Simulation summary

According to r2SCAN+rVV10, Al_{In} in Sr5InGe2 (space group Fmmm) (1 in 4) has a ΔE_sub of 0.96 eV. At the HSE06 level, Sn_{Nb} (5-fold site) in BaNb4O6 (space group P4/mmm) (1 in 16) shows a ΔE_sub of 3.55 eV.